Computed values

[ωB97M-V//ωB97X-D3(BJ)] the gas-phase dissociation InMe(O2CH) → InMe + O2CH (remark: not checked against measurements): bond dissociation energy at 0 K = 3.04 eV
[DFT-r2SCAN] 180° domain wall of (100) orientation in HfO₂ in its polar orthorhombic Pca2_1 structure, tetragonal-like pattern retained with a half-cell shift of the polar layers, biaxial strain of -1% normal to the polar axis (remark: not checked against measurements; the cell's two walls differ): wall energy = 490.9 mJ/m², barrier for the whole wall to move one step (with oxygen staying in its cation tetrahedron) = 9.5 mJ/m²
[B3LYP-D4/C-PCM] aqueous-phase Si–C bond cleavage by H2O in a Si(CH₃)₂(OH)-CH₃ cluster model of low-k organosilicate glass, 3 further explicit waters, in pure water, dissociative path (remark: this method missed its lab check): Gibbs energy rise at 25 °C (between the two points that set ωB97M-V's barrier) = 196.6 kJ/mol
[optB88-vdW//rev-vdW-DF2] surface dissociation step RhF₄* + * → RhF₃* + F* on Al/Rh-terminated RhAl(110) (remark: the same calculation in rev-vdW-DF2 missed its lab check; further bonds break past the saddle; the top lies below the separated reactants or products): activation barrier from the adsorbed reactant = 0.39 eV
[optB88-vdW//r²SCAN+rVV10] a-SiO₂ with a surface OH coverage of 4.1 per nm², AsH3 adsorbed, lateral cell area: 1.45 nm² (remark: not checked against measurements; one patch of a glass that a learned potential made; the slab has a lower form): molecular adsorption energy (negative if bound) = -0.50 eV
[PBE0-D3(BJ)//ωB97X-D3(BJ)] the gas-phase dissociative electron attachment e⁻ + MoCl(CO)3 → MoCl(CO)2⁻ + CO (remark: not checked against measurements): thermochemical threshold energy at 0 K = -0.45 eV
[B2GP-PLYP-D3(BJ)//ωB97X-D3(BJ)] gas-phase dissociation GaMe2(acac) → GaMe(acac) + CH3, acac: acetylacetonato (remark: not checked against measurements): bond dissociation energy at 0 K = 3.34 eV
[r²SCAN + T-matrix and Boltzmann transport] AlN, nitrogen-site silicon, -1 charge state, excluding phonon scattering by free carriers, isotropic average (remark: this method missed its lab check on dopants that give free carriers; the defect's scattering is probably a little low; the change in the bonds probably reaches beyond the atoms calculated): threshold defect concentration (lowering the lattice thermal conductivity at 300 K by 10%) = 3.9e+18 cm⁻³, threshold defect concentration (lowering the lattice thermal conductivity at 300 K by 50%) = 6.3e+19 cm⁻³
[r²SCAN+rVV10] Th at the coincidence interface of Ir(111) with two sheets of graphene, substituting on the most open Ir site, one solute atom per 0.83 nm², matched at 13:16 surface cells, rotated by 13.9°, graphene strained by -0.5% and -0.5% (remark: not checked against measurements; an idealized interface, with no sites tried inside the graphene): segregation energy from a substitutional site in bulk Ir (negative if bound) = -5.03 eV
[LC-ωPBE-D3(BJ)/SMD//B3LYP-D4 with no outer waters] complex formation step NH₃ + [Y(H₂O)₈]³⁺ ⇌ [Y(NH₃)(H₂O)₇]³⁺ + H₂O in aqueous medium (remark: the same calculation in ωB97M-V/SMD missed its lab check; the method's mean absolute error on like measurements is 8.8 log units): log10 of the binding constant at 25 °C = 2.2
[DFT-HSE06] baddeleyite (ZrO₂), zirconium-site titanium, charge -2, spin 1, about C1 symmetry, nucleus: O with 3 Zr at 2.10 to 2.22 Å and 1 Ti at 2.25 Å, 2.25 Å from the atom with the most spin: principal ¹⁷O hyperfine value (smallest in size) = -1.11 MHz, principal ¹⁷O hyperfine value (middle in size) = 2.12 MHz, principal ¹⁷O hyperfine value (largest in size) = 3.49 MHz, core-polarization part of the isotropic ¹⁷O hyperfine coupling = 0.34 MHz
[DFT-HSE06] CuAu-I ordered InGaAs2 (P-4m2), vacancy of As next to a vacancy of Ga, an ordered alloy, in its lowest form at each charge (remark: not checked against measurements): change in formation energy at a hydrostatic volume change of -1.5% (charge -2, Fermi level at the valence band top) = -181 meV, change in formation energy at -2% biaxial strain in the (001) plane (charge -2, Fermi level at the valence band top) = -500 meV, change in formation energy at -1% strain under uniaxial stress along [100] of the tetragonal cell in the most favourable orientation (charge -2, Fermi level at the valence band top) = -251 meV, change in formation energy at +1% strain under uniaxial stress along [100] of the tetragonal cell in the most favourable orientation (charge -2, Fermi level at the valence band top) = -41 meV